Relaxed structures from a DFT study of interstitial Na at the C core of the Frank partial of vacancy type in SiC (P63mc)

They can include metastable forms and reference structures, such as a clean host or a free molecule. Learned potentials proposed many of the starting structures, and made any amorphous part.

The defect in the dipole's cell (C360NaSi360, charge +3), relaxed in r2SCAN:
721
Lattice="15.9459 -19.0004 0.0069 16.0182 19.0004 0.1043 0 0 12.3107" pbc="T T T"
C 15.936 -9.077 0.034
Si 14.18 -8.374 0.028
Si 19.468 -8.431 0.049
C 10.75 -3.782 0.029
C 9.035 3.002 0.044
C 7.121 7.684 0.044
C 14.199 -6.494 0.052
C 19.479 -6.544 0.069
Si 15.986 -5.935 0.066
Si 21.232 -5.865 0.071
C 16.038 -4.063 0.096
C 21.254 -3.999 0.09
Si 12.588 -3.353 0.08
Si 17.803 -3.441 0.102
C 17.891 -1.569 0.137
C 12.801 -1.526 0.117
Si 16.156 -0.939 0.139
Si 21.356 -0.916 0.143
Si 11.131 -0.848 0.144
C 14.308 3.414 0.125
C 19.495 3.42 0.142
Si 10.782 3.817 0.096
Si 21.25 3.989 0.14
Si 16.047 4.062 0.128
C 10.708 5.651 0.084
C 21.277 5.848 0.105
C 16.017 5.935 0.107
Si 12.475 6.403 0.094
Si 17.776 6.573 0.106
C 12.472 8.274 0.082
C 17.769 8.465 0.089
Si 10.662 8.7 0.068
Si 15.994 9.084 0.085
C 11.181 0.943 0.185
C 16.158 0.926 0.159
Si 14.436 1.554 0.151
Si 19.544 1.551 0.204
C 21.284 0.912 0.292
Si 9.413 1.242 0.302
C 25.27 0.455 1.346
Na 8.496 -0.949 1.406
C 4.5 -0.34 1.431
Si 0.777 0.328 1.45
Si 6.294 0.382 1.396
C 16.78 -16.751 1.489
C 18.617 -14.197 1.532
C 13.232 -14.041 1.511
Si 15.03 -13.489 1.524
C 15.042 -11.574 1.549
C 9.73 -11.106 1.527
Si 13.287 -10.831 1.544
C 7.945 -8.395 1.515
Si 11.521 -8.169 1.548
C 6.173 -5.664 1.5
Si 7.983 -5.242 1.502
C 8.037 -3.256 1.484
C 2.627 -2.896 1.473
Si 4.449 -2.304 1.459
Si 24.215 -1.092 1.537
Si 27.194 0.531 1.486
C 6.35 2.352 1.504
Si 2.655 2.886 1.491
Si 20.401 -13.506 1.551
C 20.401 -11.582 1.573
Si 18.605 -10.993 1.565
C 18.597 -9.095 1.582
C 13.269 -8.94 1.561
C 23.921 -8.735 1.595
Si 16.829 -8.459 1.579
Si 22.113 -8.3 1.593
C 16.845 -6.57 1.603
C 22.115 -6.433 1.607
C 11.527 -6.288 1.566
Si 18.61 -5.939 1.612
Si 13.347 -5.843 1.595
Si 23.86 -5.711 1.598
C 18.649 -4.065 1.637
C 13.405 -3.987 1.635
C 23.843 -3.888 1.596
Si 15.197 -3.425 1.642
Si 20.398 -3.408 1.637
Si 9.966 -3.177 1.606
Si 25.492 -2.981 1.592
C 29.105 -2.927 1.572
C 30.889 -0.304 1.553
C 27.366 2.517 1.571
Si 29.187 3.026 1.588
Si 8.046 3.418 1.562
Si 23.876 3.796 1.579
C 8.017 5.287 1.581
C 23.933 5.641 1.593
C 13.382 5.857 1.638
C 18.643 5.931 1.65
Si 25.754 5.997 1.609
Si 9.783 6.137 1.613
Si 15.136 6.547 1.642
Si 20.417 6.506 1.641
C 9.796 8.008 1.608
Si 7.977 8.391 1.592
C 15.125 8.431 1.626
C 20.417 8.388 1.625
Si 23.994 8.712 1.618
Si 13.333 8.957 1.619
Si 18.654 9.074 1.625
C 13.317 10.855 1.603
C 18.638 10.973 1.612
Si 11.508 11.308 1.596
Si 22.205 11.405 1.615
Si 16.855 11.634 1.607
C 11.491 13.23 1.587
C 16.837 13.559 1.592
Si 13.215 14.097 1.583
Si 18.632 14.171 1.592
Si 14.967 16.759 1.567
C 15.306 -1.561 1.683
C 10.495 -1.467 1.718
C 20.498 -1.547 1.676
Si 13.588 -0.927 1.698
Si 18.74 -0.939 1.682
C 13.64 0.918 1.705
C 18.708 0.925 1.735
Si 11.944 1.532 1.709
Si 16.972 1.563 1.708
C 11.703 3.342 1.655
C 16.901 3.438 1.674
C 22.093 3.356 1.684
Si 13.437 4.01 1.66
Si 18.647 4.056 1.677
Si 22.168 1.514 1.869
Si 9.364 1.244 2.743
Si 24.488 1.27 2.831
C 14.039 -16.693 3.018
Si 15.868 -16.095 3.032
Si 5.292 -4.99 3.038
C 5.306 -3.027 3.021
C 1.692 -0.326 2.986
C 28.063 -0.269 3.048
Si 3.509 0.313 2.979
C 3.574 2.241 3.029
C 15.912 -14.174 3.059
Si 17.709 -13.553 3.073
Si 12.382 -13.303 3.054
C 17.717 -11.637 3.098
C 12.383 -11.391 3.079
Si 15.941 -10.972 3.093
Si 21.26 -10.876 3.12
Si 10.638 -10.581 3.07
C 15.936 -9.077 3.112
C 21.25 -8.991 3.128
C 10.602 -8.689 3.083
Si 14.18 -8.375 3.107
Si 19.47 -8.433 3.126
Si 24.794 -8.036 3.136
Si 8.847 -7.873 3.056
C 14.199 -6.495 3.132
C 19.48 -6.546 3.147
C 24.796 -6.164 3.135
C 8.835 -5.967 3.05
Si 15.986 -5.936 3.146
Si 21.233 -5.866 3.15
Si 10.68 -5.637 3.125
Si 26.512 -5.266 3.133
Si 22.988 -3.319 3.134
C 26.485 -3.318 3.128
Si 7.119 -2.659 3.064
Si 28.159 -2.321 3.105
C 23.159 -1.423 3.107
C 7.038 -0.397 3.055
Si 29.958 0.359 3.088
Si 5.381 2.937 3.061
C 9.001 2.987 3.113
C 24.697 3.088 3.098
Si 26.546 3.32 3.12
C 5.379 4.883 3.088
C 26.6 5.24 3.144
Si 7.111 5.77 3.13
Si 23.075 6.323 3.144
C 7.124 7.669 3.132
Si 10.661 8.695 3.15
C 10.661 10.576 3.136
C 15.97 10.984 3.147
Si 14.172 11.559 3.14
C 14.141 13.5 3.125
C 19.513 13.495 3.137
Si 15.92 14.187 3.127
C 15.893 16.117 3.11
Si 17.708 16.747 3.11
C 16.037 -4.063 3.178
C 21.254 -4 3.168
C 10.738 -3.792 3.194
Si 12.57 -3.352 3.19
Si 17.801 -3.441 3.182
C 17.886 -1.567 3.218
Si 16.15 -0.937 3.226
Si 21.357 -0.916 3.221
C 11.072 0.932 3.22
C 14.3 3.412 3.209
C 19.496 3.42 3.221
Si 10.763 3.809 3.179
Si 21.25 3.989 3.218
Si 16.041 4.061 3.209
C 10.698 5.644 3.159
C 21.277 5.848 3.182
C 16.013 5.933 3.186
Si 12.47 6.398 3.172
Si 17.774 6.571 3.185
C 23.077 8.198 3.155
C 12.47 8.27 3.159
C 17.767 8.462 3.167
Si 21.32 8.948 3.161
Si 15.992 9.081 3.163
C 21.301 10.843 3.152
Si 19.529 11.572 3.15
C 12.719 -1.517 3.264
Si 11.006 -0.849 3.322
C 16.141 0.928 3.252
Si 14.411 1.553 3.253
Si 19.546 1.552 3.284
C 21.285 0.912 3.371
C 8.263 0.053 3.665
C 25.271 0.455 4.423
C 4.341 -0.38 4.534
Si 0.763 0.326 4.536
Si 6.084 0.25 4.549
C 16.773 -16.754 4.569
C 18.613 -14.198 4.611
C 13.232 -14.042 4.589
Si 15.03 -13.49 4.602
Si 20.397 -13.507 4.634
C 15.042 -11.575 4.627
C 9.73 -11.107 4.605
Si 18.604 -10.994 4.643
Si 13.287 -10.833 4.622
C 13.269 -8.942 4.64
C 7.943 -8.398 4.595
Si 11.52 -8.173 4.633
C 6.154 -5.695 4.58
Si 7.965 -5.28 4.584
C 7.984 -3.363 4.572
C 2.592 -2.92 4.552
Si 4.395 -2.336 4.563
Si 24.216 -1.093 4.614
C 30.882 -0.307 4.634
Si 27.194 0.531 4.564
C 6.296 2.277 4.603
C 27.366 2.516 4.649
Si 2.647 2.884 4.576
Si 14.962 16.755 4.646
C 20.399 -11.583 4.651
C 18.598 -9.096 4.66
C 23.923 -8.741 4.673
Si 16.83 -8.46 4.657
Si 22.115 -8.303 4.671
C 16.846 -6.571 4.681
C 22.117 -6.436 4.685
C 11.531 -6.296 4.66
Si 18.611 -5.94 4.689
Si 13.349 -5.847 4.676
Si 23.861 -5.712 4.675
C 18.65 -4.066 4.715
C 13.409 -3.994 4.72
C 23.844 -3.888 4.673
Si 15.193 -3.424 4.723
Si 20.398 -3.408 4.715
Si 9.824 -3.074 4.696
Si 25.492 -2.982 4.669
C 29.102 -2.929 4.65
Si 29.187 3.025 4.666
Si 8.031 3.292 4.67
C 11.668 3.33 4.733
Si 23.877 3.796 4.657
Si 13.413 3.996 4.74
C 8.023 5.211 4.67
C 23.934 5.641 4.671
C 13.37 5.846 4.716
C 18.643 5.931 4.728
Si 25.755 5.995 4.687
Si 9.774 6.11 4.697
Si 15.128 6.541 4.72
Si 20.416 6.505 4.719
C 9.795 7.991 4.688
Si 7.979 8.384 4.672
C 15.122 8.427 4.704
C 20.417 8.388 4.703
Si 23.994 8.71 4.697
Si 13.33 8.951 4.698
Si 18.653 9.071 4.704
C 13.316 10.851 4.681
C 18.635 10.969 4.69
Si 11.508 11.306 4.674
Si 22.195 11.392 4.696
Si 16.85 11.628 4.685
C 11.49 13.228 4.666
C 16.827 13.549 4.67
Si 13.214 14.095 4.661
Si 18.617 14.155 4.674
C 15.288 -1.555 4.763
C 20.498 -1.546 4.754
Si 13.567 -0.913 4.792
Si 18.739 -0.938 4.76
C 13.539 0.93 4.785
C 18.707 0.926 4.814
Si 11.788 1.518 4.799
Si 16.97 1.565 4.787
C 16.9 3.439 4.752
C 22.094 3.357 4.761
Si 18.646 4.057 4.754
C 9.932 -1.227 4.859
Si 22.17 1.514 4.945
C 8.548 -0.249 5.081
C 7.164 -0.645 5.821
Si 24.49 1.269 5.908
C 14.037 -16.693 6.098
Si 15.865 -16.096 6.113
C 15.91 -14.174 6.138
Si 12.382 -13.304 6.132
Si 10.637 -10.583 6.149
Si 8.849 -7.872 6.137
C 8.835 -5.97 6.128
Si 5.286 -4.983 6.115
C 5.299 -3.048 6.092
Si 7.117 -2.575 6.069
C 1.669 -0.33 6.082
C 28.061 -0.27 6.127
Si 3.478 0.305 6.085
C 3.561 2.237 6.114
Si 5.374 2.931 6.139
Si 17.706 -13.553 6.152
C 17.716 -11.637 6.176
C 12.382 -11.392 6.156
Si 15.941 -10.972 6.171
Si 21.262 -10.881 6.196
C 15.937 -9.078 6.19
C 21.252 -8.995 6.205
C 10.599 -8.692 6.162
Si 14.181 -8.375 6.185
Si 19.472 -8.435 6.204
Si 24.795 -8.037 6.213
C 14.202 -6.496 6.21
C 19.483 -6.548 6.224
C 24.796 -6.165 6.213
Si 15.988 -5.935 6.223
Si 21.235 -5.867 6.226
Si 10.667 -5.595 6.19
Si 26.511 -5.267 6.211
C 21.256 -4 6.244
C 10.709 -3.721 6.238
Si 22.99 -3.32 6.211
C 26.484 -3.318 6.206
Si 28.158 -2.321 6.184
C 23.161 -1.424 6.183
Si 29.955 0.358 6.169
C 8.966 2.85 6.229
C 24.698 3.087 6.176
Si 26.547 3.319 6.198
C 5.374 4.88 6.166
C 26.6 5.239 6.222
C 10.683 5.608 6.241
Si 7.114 5.749 6.202
Si 23.075 6.323 6.222
C 7.127 7.655 6.205
C 23.076 8.197 6.233
C 12.466 8.26 6.237
C 17.767 8.462 6.246
Si 10.659 8.689 6.227
Si 21.319 8.946 6.241
Si 15.99 9.079 6.241
C 10.661 10.572 6.213
C 21.298 10.837 6.235
C 15.97 10.981 6.226
Si 14.171 11.557 6.218
Si 19.527 11.571 6.229
C 14.139 13.497 6.204
C 19.508 13.488 6.214
Si 15.917 14.184 6.206
C 15.885 16.113 6.191
Si 17.697 16.743 6.196
C 16.038 -4.063 6.254
Si 17.801 -3.44 6.259
Si 12.555 -3.348 6.255
C 17.881 -1.565 6.293
C 12.68 -1.516 6.317
Si 16.143 -0.934 6.299
Si 21.36 -0.915 6.297
C 16.121 0.931 6.317
Si 14.381 1.554 6.316
C 14.293 3.412 6.281
C 19.498 3.421 6.297
Si 10.725 3.753 6.264
Si 21.252 3.99 6.295
Si 16.036 4.06 6.284
C 21.277 5.849 6.26
C 16.01 5.932 6.263
Si 12.458 6.382 6.251
Si 17.772 6.571 6.263
Si 10.971 -0.883 6.384
C 10.98 0.902 6.359
C 21.289 0.913 6.447
Si 19.55 1.553 6.359
Si 9.159 1.011 6.471
Si 6.316 0.22 7.467
C 25.27 0.455 7.502
C 7.989 -3.337 7.611
C 2.608 -2.908 7.629
Si 4.427 -2.321 7.62
C 4.465 -0.365 7.561
Si 0.76 0.326 7.621
Si 27.194 0.531 7.643
C 16.771 -16.753 7.65
C 18.611 -14.197 7.689
C 13.231 -14.042 7.667
Si 15.029 -13.489 7.68
Si 20.396 -13.507 7.709
C 15.041 -11.573 7.705
C 20.398 -11.583 7.728
C 9.729 -11.109 7.683
Si 18.604 -10.994 7.72
Si 13.285 -10.83 7.699
C 18.598 -9.096 7.737
C 13.266 -8.938 7.716
C 23.923 -8.741 7.749
Si 16.831 -8.46 7.734
C 7.942 -8.397 7.673
Si 22.115 -8.303 7.748
Si 11.516 -8.161 7.705
C 11.524 -6.274 7.725
Si 13.347 -5.842 7.749
C 6.159 -5.688 7.655
Si 7.965 -5.249 7.65
Si 25.492 -2.982 7.747
C 29.101 -2.929 7.729
Si 24.215 -1.092 7.692
C 30.879 -0.306 7.717
C 6.336 2.282 7.653
C 27.365 2.516 7.728
Si 2.646 2.886 7.655
Si 29.186 3.025 7.745
Si 23.877 3.796 7.735
C 8.027 5.218 7.75
C 23.933 5.64 7.749
Si 7.98 8.382 7.744
C 11.49 13.228 7.743
C 16.831 13.553 7.748
Si 13.214 14.095 7.739
Si 18.625 14.164 7.75
Si 14.96 16.756 7.727
C 16.849 -6.572 7.757
C 22.117 -6.435 7.762
Si 18.613 -5.94 7.765
Si 23.861 -5.712 7.753
C 18.654 -4.066 7.789
C 13.403 -3.988 7.787
C 23.844 -3.888 7.751
Si 15.191 -3.423 7.795
Si 20.4 -3.408 7.79
Si 9.813 -3.025 7.779
C 15.28 -1.555 7.831
C 20.501 -1.547 7.828
Si 18.744 -0.937 7.831
Si 8.026 3.31 7.759
C 11.672 3.317 7.809
C 16.902 3.44 7.823
C 22.094 3.357 7.839
Si 13.412 3.994 7.813
Si 18.647 4.057 7.829
C 13.369 5.844 7.793
C 18.643 5.931 7.804
Si 25.754 5.995 7.765
Si 9.775 6.107 7.775
Si 15.127 6.54 7.797
Si 20.417 6.505 7.797
C 9.796 7.989 7.765
C 15.121 8.426 7.782
C 20.417 8.387 7.783
Si 23.994 8.712 7.775
Si 13.329 8.948 7.774
Si 18.654 9.072 7.783
C 13.316 10.849 7.759
C 18.636 10.971 7.771
Si 11.508 11.305 7.751
Si 22.198 11.4 7.772
Si 16.853 11.631 7.763
Si 13.553 -0.917 7.851
C 13.55 0.926 7.857
C 18.708 0.927 7.882
Si 11.803 1.503 7.889
Si 16.971 1.566 7.85
C 9.943 -1.186 7.954
Si 22.17 1.514 8.023
C 8.759 -0.076 8.192
C 7.294 -0.561 8.822
Si 24.489 1.27 8.986
Si 7.174 -2.518 9.096
C 1.71 -0.324 9.146
Si 3.551 0.31 9.126
C 14.037 -16.692 9.177
Si 15.866 -16.094 9.191
C 15.91 -14.173 9.216
Si 17.706 -13.552 9.229
Si 12.381 -13.303 9.209
C 12.382 -11.391 9.234
Si 15.941 -10.972 9.248
Si 10.636 -10.581 9.223
C 10.599 -8.691 9.234
Si 8.85 -7.864 9.21
C 8.836 -5.96 9.198
Si 5.306 -4.958 9.186
C 5.34 -3.007 9.162
C 28.061 -0.269 9.207
Si 29.956 0.359 9.249
C 3.582 2.241 9.183
Si 5.394 2.922 9.199
C 5.38 4.88 9.235
C 17.715 -11.636 9.253
Si 21.26 -10.875 9.271
C 15.937 -9.077 9.266
C 21.25 -8.99 9.283
Si 14.182 -8.375 9.259
Si 19.47 -8.433 9.281
Si 24.795 -8.036 9.289
C 14.203 -6.497 9.281
C 19.481 -6.546 9.302
C 24.796 -6.164 9.291
Si 15.989 -5.936 9.296
Si 21.233 -5.866 9.304
Si 10.667 -5.584 9.261
Si 26.511 -5.266 9.289
C 16.042 -4.065 9.323
C 21.255 -4 9.322
C 10.712 -3.709 9.309
Si 17.805 -3.441 9.331
Si 12.56 -3.343 9.329
Si 22.989 -3.319 9.289
C 26.484 -3.317 9.284
Si 28.159 -2.32 9.263
C 23.16 -1.424 9.261
C 8.994 2.88 9.316
C 24.697 3.087 9.254
Si 26.546 3.32 9.276
Si 10.743 3.765 9.342
C 26.6 5.24 9.3
C 10.691 5.617 9.319
Si 7.11 5.768 9.272
C 21.278 5.849 9.338
C 16.014 5.934 9.339
Si 23.075 6.324 9.3
Si 12.464 6.387 9.328
Si 17.774 6.572 9.339
C 7.124 7.668 9.277
C 23.076 8.199 9.312
C 12.468 8.264 9.316
C 17.768 8.464 9.324
Si 10.66 8.693 9.302
Si 21.32 8.949 9.319
Si 15.992 9.082 9.318
C 10.661 10.575 9.29
C 21.301 10.841 9.312
C 15.971 10.985 9.304
Si 14.173 11.559 9.295
Si 19.534 11.58 9.306
C 14.142 13.5 9.281
C 19.523 13.504 9.291
Si 15.923 14.189 9.283
C 15.895 16.119 9.268
Si 17.714 16.751 9.268
C 17.893 -1.567 9.362
C 12.7 -1.513 9.395
Si 16.159 -0.935 9.36
Si 21.358 -0.916 9.375
C 16.144 0.93 9.382
Si 14.414 1.558 9.375
Si 19.547 1.552 9.433
C 14.304 3.416 9.351
C 19.496 3.42 9.374
Si 21.251 3.99 9.373
Si 16.043 4.062 9.357
Si 10.99 -0.87 9.454
C 11.053 0.92 9.476
C 21.286 0.912 9.523
Si 9.239 1.051 9.602
Si 6.353 0.269 10.516
C 4.501 -0.349 10.632
C 25.269 0.456 10.58
C 16.781 -16.751 10.725
C 13.231 -14.041 10.744
C 7.945 -8.39 10.749
C 6.165 -5.677 10.731
Si 7.972 -5.242 10.718
C 8.005 -3.327 10.672
C 2.624 -2.899 10.703
Si 4.445 -2.303 10.682
Si 0.786 0.329 10.689
Si 27.193 0.531 10.721
C 6.359 2.31 10.731
Si 2.657 2.885 10.725
C 18.616 -14.197 10.764
Si 15.029 -13.489 10.758
Si 20.399 -13.505 10.78
C 15.042 -11.573 10.782
C 20.399 -11.58 10.803
C 9.73 -11.106 10.76
Si 18.604 -10.992 10.797
Si 13.287 -10.831 10.776
C 18.597 -9.095 10.815
C 13.269 -8.94 10.792
C 23.922 -8.735 10.826
Si 16.829 -8.459 10.811
Si 22.113 -8.3 10.826
Si 11.52 -8.17 10.774
C 16.846 -6.57 10.835
C 22.115 -6.433 10.841
C 11.533 -6.293 10.784
Si 18.61 -5.938 10.843
Si 13.352 -5.847 10.82
Si 23.86 -5.711 10.831
C 23.843 -3.888 10.829
Si 25.492 -2.981 10.825
C 29.106 -2.926 10.807
Si 24.214 -1.092 10.771
C 30.894 -0.303 10.791
C 27.365 2.516 10.806
Si 29.186 3.027 10.822
Si 8.046 3.367 10.815
Si 23.876 3.796 10.812
C 8.021 5.259 10.819
C 23.933 5.641 10.827
Si 25.754 5.997 10.842
Si 9.78 6.125 10.847
C 9.796 8.001 10.841
Si 7.978 8.392 10.819
C 13.317 10.854 10.835
C 18.639 10.976 10.847
Si 11.509 11.308 10.828
Si 22.201 11.407 10.848
Si 16.856 11.635 10.84
C 11.491 13.23 10.821
C 16.838 13.559 10.825
Si 13.216 14.098 10.816
Si 18.634 14.172 10.825
Si 14.968 16.76 10.803
C 18.65 -4.065 10.867
C 13.418 -3.996 10.852
Si 15.204 -3.426 10.865
Si 20.398 -3.408 10.869
Si 9.831 -3.022 10.857
C 15.325 -1.561 10.895
C 20.5 -1.547 10.907
Si 13.617 -0.913 10.895
Si 18.741 -0.939 10.91
C 13.626 0.93 10.921
Si 11.909 1.536 10.942
Si 16.975 1.563 10.928
C 11.706 3.344 10.882
C 16.902 3.439 10.901
C 22.093 3.356 10.917
Si 13.437 4.009 10.888
Si 18.647 4.057 10.907
C 13.382 5.856 10.871
C 18.644 5.931 10.882
Si 15.136 6.547 10.874
Si 20.417 6.507 10.875
C 15.125 8.431 10.859
C 20.418 8.39 10.861
Si 23.995 8.715 10.852
Si 13.332 8.955 10.851
Si 18.655 9.076 10.859
C 18.71 0.925 10.961
C 9.965 -1.171 11.053
Si 22.168 1.514 11.102
C 8.795 -0.044 11.356
C 7.297 -0.539 11.89
Si 7.144 -2.541 12.129
Si 24.488 1.27 12.065
C 5.334 -3.006 12.238
C 1.726 -0.32 12.223
Si 3.569 0.318 12.198
C 14.04 -16.691 12.252
Si 15.869 -16.094 12.265
C 15.912 -14.173 12.293
Si 17.709 -13.552 12.306
Si 12.381 -13.302 12.287
C 17.717 -11.636 12.331
C 12.382 -11.39 12.311
Si 15.941 -10.971 12.326
Si 21.257 -10.87 12.349
Si 10.637 -10.579 12.301
C 10.601 -8.686 12.312
Si 8.847 -7.863 12.29
C 8.837 -5.951 12.278
Si 10.684 -5.626 12.317
Si 5.306 -4.96 12.261
Si 28.16 -2.319 12.339
C 23.159 -1.423 12.34
C 28.063 -0.268 12.282
Si 29.96 0.36 12.322
C 3.59 2.246 12.259
Si 5.395 2.943 12.264
C 24.697 3.088 12.331
C 5.382 4.891 12.311
Si 7.106 5.792 12.344
C 15.902 16.122 12.345
Si 17.724 16.755 12.342
C 21.247 -8.987 12.36
Si 24.794 -8.034 12.367
C 24.795 -6.163 12.369
Si 26.511 -5.265 12.366
Si 22.988 -3.319 12.367
C 26.485 -3.317 12.361
Si 26.546 3.32 12.353
C 26.6 5.241 12.377
Si 23.075 6.324 12.377
C 23.077 8.2 12.388
Si 21.321 8.952 12.396
C 10.661 10.579 12.367
C 21.304 10.847 12.39
C 15.972 10.987 12.38
Si 14.174 11.562 12.372
Si 19.534 11.581 12.383
C 14.144 13.503 12.358
C 19.526 13.506 12.37
Si 15.926 14.192 12.359
